Compound & Symmetry & Case & Method & Result \\
\hline
CuAuNa$_{4}$P$_{2}$ & C2/m & -1.5% biaxial strain in the (100) plane & GGA-PBE & total energy per atom referenced to zero strain 1.958 meV/atom; mean biaxial stress (tension positive) -0.957 GPa \\
WS2 & P63/mmc & +1.2% biaxial strain in the (0001) plane & PBE+D3(BJ) & total energy per atom referenced to zero strain 4.359 meV/atom; mean biaxial stress (tension positive) 3.487 GPa \\
silicon carbide (SiC) & P6$_{3}$mc & +0.8% biaxial strain in the (0001) plane & GFN1-xTB (tight binding) & total energy per atom referenced to zero strain 2.197 meV/atom; mean biaxial stress (tension positive) 3.841 GPa \\
SrZrCo4Ge4 & C2/m & +2.25% biaxial strain in the (010) plane, other dimensions held & SevenNet-l3i5 (machine-learned potential) & total energy per atom referenced to zero strain 13.09 meV/atom; mean biaxial stress (tension positive) 5.540 GPa \\
GeSn$_{4}$ & R$\bar{3}$m & +2.4% uniaxial strain along [010], other dimensions held & GFN1-xTB (tight binding) & total energy per atom referenced to zero strain 4.961 meV/atom; σ$_{uniaxial}$ (tensile > 0) 1.961 GPa \\
SnCdCu$_{2}$O$_{4}$ & C2/m & +2% biaxial strain in the (001) plane, other dimensions held & GGA-PBEsol & total energy per atom referenced to zero strain 10.50 meV/atom; mean biaxial stress (tension positive) 6.077 GPa \\
aluminum nitride (AlN) & F$\bar{4}$3m & +1.6% uniaxial strain along [111] & PW91 & total energy per atom referenced to zero strain 3.481 meV/atom; σ$_{uniaxial}$ (tensile > 0) 6.451 GPa \\
BaSr2Ti3O9 & Cmmm & +2% biaxial strain in the (001) plane, other dimensions held & MACE-MPA-0 (machine-learned potential) & total energy per atom referenced to zero strain 12.07 meV/atom; mean biaxial stress (tension positive) 7.298 GPa \\
delafossite CuAlO2 & R-3m & -0.8% biaxial strain in the (0001) plane & WC & total energy per atom referenced to zero strain 1.413 meV/atom; mean biaxial stress (tension positive) -2.892 GPa \\
Ag5Ti2F13 & C2/m & +1% biaxial strain in the (001) plane & GGA-PBE & total energy per atom referenced to zero strain 0.583 meV/atom; mean biaxial stress (tension positive) 0.651 GPa \\
nickel disilicide (NiSi$_{2}$) & Fm$\bar{3}$m & -1% biaxial strain in the (111) plane & GFN1-xTB (tight binding) & total energy per atom referenced to zero strain 0.959 meV/atom; mean biaxial stress (tension positive) -0.786 GPa \\
rutile germania & - & -1% biaxial strain in the (100) plane & MACE-MPA-0 (machine-learned potential) & total energy per atom referenced to zero strain 2.250 meV/atom; mean biaxial stress (tension positive) -3.685 GPa \\